Simulation summary

r2SCAN+rVV10 run on orthorhombic strontium trisulfide (space group Aea2) finished: field gradient Vzz (Sr) = -4.55 ×10²¹ V/m², field gradient's asymmetry (Sr) = 0.47, quadrupole coupling size (Sr) = 33.5 MHz, highest NQR line (Sr) = 5.49 MHz
r²SCAN run on rhombohedral Rb₄K₃AgF₈ (space group R3̄m) finished: field gradient Vzz (K) = 1.48 ×10²¹ V/m², field gradient's asymmetry (K) = 0.48, quadrupole coupling size (K) = 2.16 MHz, highest NQR line (K) = 1.12 MHz, field gradient Vzz (Ag) = 1.73 ×10²¹ V/m², field gradient's asymmetry (Ag) = 0.00
r²SCAN run on rhombohedral europium oxide fluoride (space group R3̄m) finished: field gradient Vzz (O) = -0.162 ×10²¹ V/m², field gradient's asymmetry (O) = 0.00, quadrupole coupling size (O) = 0.100 MHz, highest NQR line (O) = 0.030 MHz, field gradient Vzz (F) = 1.28 ×10²¹ V/m², field gradient's asymmetry (F) = 0.00
r²SCAN run on monoclinic ScPt₂Ga₂ (space group P2₁/m) finished: field gradient Vzz (Sc) = 5.92 ×10²¹ V/m², field gradient's asymmetry (Sc) = 0.04, quadrupole coupling size (Sc) = 31.5 MHz, highest NQR line (Sc) = 6.74 MHz
r2SCAN+rVV10 run on orthorhombic Mg₂SiTe₄ (space group Pnma) finished: field gradient Vzz (Si) = -0.36 ×10²¹ V/m², field gradient's asymmetry (Si) = 0.30
r2SCAN+U run on triclinic ZnNi₃B₄O₁₀ (space group P1) finished: field gradient Vzz (Zn) = 3.06 ×10²¹ V/m², field gradient's asymmetry (Zn) = 0.50, quadrupole coupling size (Zn) = 9.02 MHz, highest NQR line (Zn) = 2.59 MHz
r²SCAN run on Zr2Nb2Ru (space group I4/mmm) finished: field gradient Vzz (Zr) = -1.86 ×10²¹ V/m², field gradient's asymmetry (Zr) = 0.00, quadrupole coupling size (Zr) = 7.94 MHz, highest NQR line (Zr) = 2.38 MHz, field gradient Vzz (Nb) = 5.44 ×10²¹ V/m², field gradient's asymmetry (Nb) = 0.00
r2SCAN+U run on trigonal Al₄Cr₂O₉ (space group P3̄c1) finished: field gradient Vzz (Cr) = 0.54 ×10²¹ V/m², field gradient's asymmetry (Cr) = 0.02, quadrupole coupling size (Cr) = 1.96 MHz, highest NQR line (Cr) = 0.979 MHz
r2SCAN+rVV10 run on tetragonal Cs₄InAsCl₁₂ (space group P4/mmm) finished: field gradient Vzz (Cs) = -2.19 ×10²¹ V/m², field gradient's asymmetry (Cs) = 0.44, quadrupole coupling size (Cs) = 0.182 MHz, highest NQR line (Cs) = 0.038 MHz, field gradient Vzz (In) = 2.12 ×10²¹ V/m², field gradient's asymmetry (In) = 0.00
r²SCAN run on rhombohedral ScZrMnCo₃ (space group R3m) finished: field gradient Vzz (Co) = -6.25 ×10²¹ V/m², field gradient's asymmetry (Co) = 0.09, quadrupole coupling size (Co) = 63.5 MHz, highest NQR line (Co) = 13.6 MHz
r²SCAN run on hexagonal pentavanadium trisilicide finished: field gradient Vzz (Si) = 3.32 ×10²¹ V/m², field gradient's asymmetry (Si) = 0.77
r2SCAN+rVV10 run on tetragonal AgCu₂TaSe₄ (space group P4̄2m) finished: field gradient Vzz (Ag) = -5.05 ×10²¹ V/m², field gradient's asymmetry (Ag) = 0.00, field gradient Vzz (Cu) = -1.43 ×10²¹ V/m², field gradient's asymmetry (Cu) = 0.26, quadrupole coupling size (Cu) = 7.62 MHz, highest NQR line (Cu) = 3.85 MHz
r²SCAN run on MgNi6Sn (space group P-6m2) finished: field gradient Vzz (Mg) = -0.16 ×10²¹ V/m², field gradient's asymmetry (Mg) = 0.05, quadrupole coupling size (Mg) = 0.775 MHz, highest NQR line (Mg) = 0.232 MHz, field gradient Vzz (Sn) = 1.17 ×10²¹ V/m², field gradient's asymmetry (Sn) = 0.74
r²SCAN run on orthorhombic La₂Mg₄NiPd (space group Amm2) finished: field gradient Vzz (Ni) = 5.78 ×10²¹ V/m², field gradient's asymmetry (Ni) = 0.40, quadrupole coupling size (Ni) = 22.6 MHz, highest NQR line (Ni) = 11.6 MHz, field gradient Vzz (Pd) = 13.4 ×10²¹ V/m², field gradient's asymmetry (Pd) = 0.59
r²SCAN run on tetragonal PdCu₂Zn₃ (space group P4/mmm) finished: field gradient Vzz (Pd) = 1.79 ×10²¹ V/m², field gradient's asymmetry (Pd) = 0.00, quadrupole coupling size (Pd) = 28.5 MHz, highest NQR line (Pd) = 8.56 MHz, field gradient Vzz (Cu) = -0.36 ×10²¹ V/m², field gradient's asymmetry (Cu) = 0.00
r²SCAN run on YZnGa (space group P-6m2) finished: field gradient Vzz (Ga) = 7.17 ×10²¹ V/m², field gradient's asymmetry (Ga) = 0.00, quadrupole coupling size (Ga) = 29.7 MHz, highest NQR line (Ga) = 14.8 MHz
r2SCAN+rVV10 run on K3LuP2 (space group Ibam) finished: field gradient Vzz (Lu) = -14.8 ×10²¹ V/m², field gradient's asymmetry (Lu) = 0.18, quadrupole coupling size (Lu) = 1253 MHz, highest NQR line (Lu) = 268 MHz, field gradient Vzz (P) = 2.24 ×10²¹ V/m², field gradient's asymmetry (P) = 0.04
r²SCAN run on BaMg11Zn (space group C2/m) finished: field gradient Vzz (Ba) = 3.12 ×10²¹ V/m², field gradient's asymmetry (Ba) = 0.46, quadrupole coupling size (Ba) = 17.8 MHz, highest NQR line (Ba) = 9.20 MHz, field gradient Vzz (Zn) = 0.87 ×10²¹ V/m², field gradient's asymmetry (Zn) = 0.91
r²SCAN run on hexagonal Ti₅As₃N (space group P6₃/mcm) finished: field gradient Vzz (As) = 11.0 ×10²¹ V/m², field gradient's asymmetry (As) = 0.72, quadrupole coupling size (As) = 82.4 MHz, highest NQR line (As) = 44.7 MHz, field gradient Vzz (N) = -0.76 ×10²¹ V/m², field gradient's asymmetry (N) = 0.00
r²SCAN run on tetragonal Zr₂Cu₂Ga (space group P4/mbm) finished: field gradient Vzz (Zr) = -8.63 ×10²¹ V/m², field gradient's asymmetry (Zr) = 0.42, quadrupole coupling size (Zr) = 36.7 MHz, highest NQR line (Zr) = 10.7 MHz, field gradient Vzz (Cu) = -1.76 ×10²¹ V/m², field gradient's asymmetry (Cu) = 0.93
r²SCAN run on tetragonal Hf₂Pd₂Au₂InAl (space group P4̄m2) finished: field gradient Vzz (Pd) = 2.30 ×10²¹ V/m², field gradient's asymmetry (Pd) = 0.80, quadrupole coupling size (Pd) = 36.8 MHz, highest NQR line (Pd) = 10.0 MHz, field gradient Vzz (In) = 1.98 ×10²¹ V/m², field gradient's asymmetry (In) = 0.00
r²SCAN run on tetragonal YCuSi (space group I4₁md) finished: field gradient Vzz (Y) = 0.55 ×10²¹ V/m², field gradient's asymmetry (Y) = 0.33, field gradient Vzz (Cu) = 4.81 ×10²¹ V/m², field gradient's asymmetry (Cu) = 0.15, quadrupole coupling size (Cu) = 25.6 MHz, highest NQR line (Cu) = 12.8 MHz
r2SCAN+rVV10 run on rhombohedral K₂SnTa₆Br₁₈ (space group R3̄) finished: field gradient Vzz (Ta) = -13.5 ×10²¹ V/m², field gradient's asymmetry (Ta) = 0.05, quadrupole coupling size (Ta) = 1038 MHz, highest NQR line (Ta) = 222 MHz
r²SCAN run on monoclinic Ba₂(O₂)F₂ (space group P2₁/c) finished: field gradient Vzz (Ba) = -11.6 ×10²¹ V/m², field gradient's asymmetry (Ba) = 0.55, quadrupole coupling size (Ba) = 66.1 MHz, highest NQR line (Ba) = 34.7 MHz, field gradient Vzz (O) = 29.2 ×10²¹ V/m², field gradient's asymmetry (O) = 0.03